According to PBEsol, CoNi$_{4}$Au$_{3}$ (space group Cmmm) has a formation energy of 0.12 eV/atom. According to PBEsol, MnRu$_{2}$Li (space group Fm-3m) (remark: not the ground state) has a formation energy of 0.21 eV/atom.